With r²SCAN, we obtain for an orthorhombic SmMnSi<sub>2</sub>(041) slab (Cmcm) a workfunction of 4.05 eV.

Calculations on YCo2Ga3 (Cmcm) with r²SCAN yield a compression modulus of 111 GPa.

Calculations on MAB phase manganese aluminum boride (Cmmm) with r2SCAN, quasi-harmonic to first order yield a direction-averaged linear expansion coefficient α<sub>L</sub>(300 K) computed with the r2SCAN functional of 12.2 ×10⁻⁶ K⁻¹, a mode-averaged Grüneisen parameter at 300 K calculated with the r²SCAN functional of 1.42, an isochoric temperature derivative of pressure at 300 K from r2SCAN of 4.56 MPa/K, a coefficient of thermal expansion α<sub>a</sub> in the a direction at 300 K calculated with r2SCAN of 7.6 ×10⁻⁶ K⁻¹, a r2SCAN b-axis CTE at 300 K of 8.1 ×10⁻⁶ K⁻¹ and a coefficient of linear thermal expansion parallel to c at 300 K from DFT with the r2SCAN functional of 21.0 ×10⁻⁶ K⁻¹.

Calculations on NaAl2Ge2 (P63/mmc) with r²SCAN yield a ρ<sub>ph</sub>(300 K) along the best-conducting direction (r2SCAN, SOC-corrected where applicable) of 27.29 μΩ cm.

With r²SCAN, we obtain for an orthorhombic Fe<sub>3</sub>Ni(113) slab (Cmmm) a specific surface energy of 2.51 J m⁻².

Calculations on the (101) facet of orthorhombic MnB (manganese monoboride) (Cmcm) with r²SCAN yield a workfunction of 4.87 eV.

Calculations on tetragonal Mg<sub>7</sub>Au<sub>2</sub>In (P4/mmm) with r2SCAN+rVV10 yield a rigidity modulus of 17 GPa and a Young's modulus of 46 GPa.

Calculations on trigonal Ca<sub>4</sub>Nb<sub>2</sub>O<sub>9</sub> (P-3c1) with r²SCAN yield an average electron effective mass of 8.80 m0.

Calculations on tetragonal FeCo<sub>2</sub> (P4/mmm) with r²SCAN yield a rigidity modulus of 115 GPa and a Young's modulus of 289 GPa.

Calculations on barite-type barium chromate with r²SCAN yield a theoretical density of 4.55 g/cm^3, a ΔE vs. competing phases of -177 meV/atom and an atomization energy per atom of 5.40 eV atom⁻¹. As measured, BaCrO4 (Pnma) has a density of 4.498 g/cm³ (orthorhombic, 288 K).

Calculations on orthorhombic K<sub>2</sub>MnSe<sub>2</sub> (Ibam) with Boltzmann equation in r2SCAN+rVV10 (remark: without scattering by spins) yield a max/min LTC anisotropy at 300 K (DFT-r2SCAN + BTE) of 2.48, a lattice thermal conductivity along the least conductive direction at 300 K (BTE, r2SCAN) of 0.80 W/m-K and a direction-averaged lattice thermal conductivity κ<sub>L</sub> at 300 K from dispersion-corrected r2SCAN of 1.35 W/m-K.

With isotropic Eliashberg theory in r2SCAN, we obtain for La2PdCu3 (Imm2) (spin-orbit: if heavy) a T<sub>c</sub> (isotropic Migdal–Eliashberg) of 1.5 K.

Calculations on monoclinic LiYMgMoO<sub>6</sub> (P2<sub>1</sub>) with r²SCAN yield a total magnetic moment per atom of 0.00 μB/atom.

Calculations on monoclinic Hf<sub>2</sub>SeS<sub>5</sub> (Pm) with r²SCAN yield a r2SCAN electronic dielectric constant of 7.35.

With r²SCAN, we obtain for monoclinic Nb<sub>2</sub>Pd<sub>8</sub>Pt (C2/m) a V/N of 15.3 A^3/atom.

With r²SCAN, we obtain for tetragonal Ag<sub>3</sub>CuS<sub>2</sub> (I4<sub>1</sub>/a) a theoretical density of 6.50 g/cm^3, a ΔE vs. competing phases of 13 meV/atom and an atomization energy per atom of 3.22 eV atom⁻¹. Measurements on Ag3CuS2 (jalpaite, I41/amd) find a density of 6.82 g/cm³.